Calculated properties

compound & space group & system & method & result \\
\hline
Y₃AlO & Pm3̄m, #221 & - & LDA & density of states within about 0.2 eV of the Fermi energy 0.522 states/eV per atom \\
Ni₃InSn₂ & P6/mmm, #191 & (0001)-plane biaxial strain: +3%, cell clamped out of plane & LDA & density of states within about 0.2 eV of the Fermi energy 0.393 states/eV per atom \\
ordered Hf₁.₅Ti₀.₅Pd & P4mm, #99 & - & TM & density of states within about 0.2 eV of the Fermi energy 0.652 states/eV per atom \\
Ti₂S & P3̄m1, #164 & - & PBEsol & density of states within about 0.2 eV of the Fermi energy 0.547 states/eV per atom; mean magnitude of the group velocity on the Fermi surface 2.224 10⁵ m/s; isotropic shear modulus μ (Hill approximation) 53.23 GPa; Young's modulus E in the Hill approximation 140.8 GPa; elastic stiffness constant C11 205.0 GPa; elastic stiffness constant C12 77.57 GPa \\
YbOCl & R3̄m, #166 & - & LDA (VWN) & density of states within about 0.2 eV of the Fermi energy 3.801 states/eV per atom \\
PtIrAl₂ & Fm3̄m, #225 & - & LDA & density of states within about 0.2 eV of the Fermi energy 0.598 states/eV per atom; mean magnitude of the group velocity on the Fermi surface 5.110 10⁵ m/s \\
MgCoGe & P4/nmm & -0.75% biaxial strain in the (001) plane & HSE06 & density of states within about 0.2 eV of the Fermi energy 0.295 states/eV per atom; strain energy 1.265 meV atom⁻¹; half-trace of the in-plane stress tensor (compression negative) -1.742 GPa \\
IrCuAl2 & Cmme & - & HSE12+SOC & density of states within about 0.2 eV of the Fermi energy 0.046 states/eV per atom \\